When a free-standing (101) film of 6 cation layers cut from polar orthorhombic (Pca21) HfO2 (polar axis c, with 1 × (OH⁻ added on the positive face and H⁺ added on the negative face) per 36 Å² cell) is calculated with PBEsol on r²SCAN+rVV10 geometries (remark: not checked against measurements; the bare film is only metastable), the energy change from the bare film (per pair of charges put on the faces, taking up H2O, negative if favorable) is -3.175 eV.